| crystal | space group | lab value | theory | result |
|---|---|---|---|---|
| ditin trioxide (Sn₂O₃) | P2₁/c, monoclinic | - | HSE06 | calculated least direct gap 2.73 eV; calculated band gap with spin-orbit coupling 2.57 eV |
| arsenopyrite-type AsFeTe | - | - | HSE06 | calculated least direct gap 1.62 eV |
| CaCoOS | P6₃mc, hexagonal | - | HSE06 | calculated least direct gap 3.32 eV |
| Ag₂GeSSe₂ | Cmc2₁, orthorhombic | - | HSE06+D3 | calculated least direct gap 1.46 eV; calculated band gap with spin-orbit coupling 1.17 eV; density 5.66 g/cm³; energy above competing phases 33 meV/atom |
| Ag₂GeHgS₄ | Pc, monoclinic | - | HSE06 | calculated least direct gap 1.54 eV |
| AgCdGaTe₃ | Cm, monoclinic | - | HSE06 | calculated least direct gap 0.75 eV; calculated band gap with spin-orbit coupling 0.60 eV |
| double perovskite Ba₂CaO₆Te | - | density 6.04 g/cm³ (perovskite-type, X-ray density) | HSEsol | calculated least direct gap 5.55 eV; density 6.21 g/cm³; energy above competing phases -86 meV/atom |
| GeSbTe₃ | R3̄, rhombohedral | - | HSE06 | calculated least direct gap 0.54 eV; calculated band gap with spin-orbit coupling 0.34 eV |
| monetite (DCPA) | P1, triclinic | - | HSE06 | calculated least direct gap 7.38 eV |
| Au₇BBa₄F₃₂ | P1, triclinic | - | HSE06 | calculated least direct gap 4.71 eV; calculated band gap with spin-orbit coupling 4.53 eV |
| C₆H₄N₂S₄ | P2₁/c, monoclinic | - | HSE06 | calculated least direct gap 2.87 eV |
| moly disulfide (MoS₂) | P6̄m2, hexagonal | - | rev-vdW-DF2 | calculated least direct gap 1.64 eV |